Calculations on the initial uptake of RuO4 after the inhibitor butylamine (100 Pa; a full layer wherever it stays) on bare TiN(100) versus amorphous Si3N4 with 4.3 NH2 and 4.3 NH per nm² (precursor at 10 Pa) with transition-state theory on optB88-vdW//r2SCAN+rVV10 (no better than guessing on published processes) (remark: r2SCAN+rVV10 missed its lab check on sticking probabilities; first steps on ideal surfaces, not a film's selectivity; one patch of a glass that a learned potential made; the slab has a lower form; this approach missed its lab check on selectivity; uptake on Si3N4 may be too low; uptake on TiN(100) is rough) yield an orders of magnitude in uptake-rate ratio, TiN(100) over Si₃N₄, at 150 °C of 0.4 and an orders of magnitude in uptake-rate ratio, TiN(100) over Si₃N₄, at 250 °C of 1.0.